At the r²SCAN+rVV10 level, single Ca atom on free-standing ML 1T-PtS2 with a top-bottom S vacancy pair at the shortest possible separation (where the adatom comes to rest) shows a Bader charge of Ca of 1.51 e, a local magnetic moment on the Ca atom from Hirshfeld partitioning of 0.00 Bohr magnetons, a N↑ − N↓ of 0.0 Bohr magnetons, a minimum Ca–S distance of 2.66 angstrom and a minimum Ca–Pt distance of 2.72 angstrom.

According to DFT-r2SCAN, titanium-site calcium in TiSi (Pnma, no. 62) has a Bader charge on Ca of 1.14 e, a local magnetic moment on Ca of 0 Bohr magnetons, a relaxation volume of 12.5 Å³, a minimum Ca-Si distance of 2.66 angstrom and a minimum Ca-Ti distance of 3.21 angstrom.